Simulation summary

When antipolar orthorhombic HfO₂ (Pbca) with 9.38% N substitution on the anion sublattice and 4.69% compensating vacancies on the O sublattice (stress-free, Hf32O55N6 cell) is calculated with r2SCAN+rVV10, the average volume per cation is 32.92 Å³.

We ran r2SCAN+rVV10 on lutetium-doped wurtzite Ga₀.₇₅Sc₀.₂₅N (16.7% of cation sites) (stress-free, one quasi-random Ga28Sc12Lu8N48 cell) (remark: not checked against measurements) and found that its squared thickness-mode coupling factor k_t² is 18.0 %.